{"compound": "4H-silicon carbide", "space_group": "P6₃mc", "system": "La on the Si site, 4H structure, k site of the Si sublattice, defect charge -1, 1e20 defects per cm³, phonon-carrier scattering excluded, isotropic average", "method": "HSE06 (partly with r2SCAN force constants) + T-matrix and Boltzmann transport", "remark": "the same calculation in r2SCAN missed its lab check on dopants that give free carriers; the defect's scattering is probably a little low; from a small supercell, whose images affect the defect strongly", "κ_L (300 K, defect IFC perturbation only) [W m-1 K-1]": 178}